First-principles data

r2SCAN+rVV10 run on Ag2CdSnSe4 [Pm] finished: enthalpy of formation = -0.3 eV/atom; vs observed: Ag2CdSnSe4 (orthorhombic, Cmc21): formation enthalpy = -300.8 kJ/mol (298 K, EMF)